{"compound": "rhombohedral Ba₃As", "space_group": "R3̄m", "system": "(112̄0)-oriented surface, 4.6 Å film", "method": "DFT-HSE06", "DOS within ~0.2 eV of EF [states/eV per atom]": 0.930}
{"compound": "Y5AuTe4", "system": "(001) film, about 9 Å thick (on the ordered crystal's own axes)", "method": "DFT-PBEsol", "DOS within ~0.2 eV of EF [states/eV per atom]": 0.699}